DFT results

At the r2SCAN+rVV10 with HSE06 band edges level, the orthorhombic Cs2S3(010)/SiO2(001) [P41212] heterojunction shows a valence band offset ΔE_v (positive if lower in SiO2) of 3.59 eV and a conduction band offset ΔE_c (positive if lower in SiO2) of -1.55 eV. According to r2SCAN+rVV10 with HSE06 band edges, the hexagonal BN(0001)/trigonal TiS2(0001) heterojunction has a valence band offset ΔE_v (positive if lower in TiS2) of -0.64 eV and a conduction band offset ΔE_c (positive if lower in TiS2) of 4.26 eV. At the r2SCAN+rVV10 with HSE06 band edges level, the cubic C(100)/rhombohedral NaErS2(10-14) heterojunction (remark: 4f levels left out) shows a valence band offset ΔE_v (positive if lower in NaErS2) of 1.13 eV and a conduction band offset ΔE_c (positive if lower in NaErS2) of 3.30 eV. At the r2SCAN+rVV10 with HSE06 band edges level, the orthorhombic PtF4(100)/rhombohedral SnSb2Te4(0001) heterojunction shows a valence band offset ΔE_v (positive if lower in SnSb2Te4) of -2.16 eV and a conduction band offset ΔE_c (positive if lower in SnSb2Te4) of 0.92 eV. At the r2SCAN+rVV10 with HSE06 band edges level, the tetragonal ZnGa2S4(100)/tetragonal HfO2(001) heterojunction shows a valence band offset ΔE_v (positive if lower in HfO2) of -0.05 eV and a conduction band offset ΔE_c (positive if lower in HfO2) of -2.79 eV. According to r2SCAN+rVV10 with HSE06 band edges, the tetragonal SnO2(101)/rhombohedral CaPdF6(11-20) heterojunction has a valence band offset ΔE_v (positive if lower in CaPdF6) of 1.98 eV and a conduction band offset ΔE_c (positive if lower in CaPdF6) of 0.40 eV. At the r2SCAN+rVV10 with dielectric-dependent hybrid r2SCAN band edges level, the cubic GaP(110)/cubic Si(110) heterojunction shows a valence band offset ΔE_v (positive if lower in Si) of -0.48 eV. As measured, the interface of Si with GaP has a valence band offset of 0.8 eV (in size, photoemission). At the r2SCAN+rVV10 level, the tetragonal CdSiAs2(110)/tetragonal ZnGeAs2(110) heterojunction (remark: not checked against measurements) shows a valence band offset ΔE_v (positive if lower in ZnGeAs2) of -0.30 eV and a conduction band offset ΔE_c (positive if lower in ZnGeAs2) of 0.22 eV.